{"compound": "TaV5Pt2", "space_group": "P-4m2", "method": "r²SCAN", "5d-projected local density of states at the Fermi level per eV per tantalum atom": 0.45, "3d-projected local density of states at the Fermi level per eV per vanadium atom": 1.06, "5d-projected local density of states at the Fermi level per eV per platinum atom": 0.35}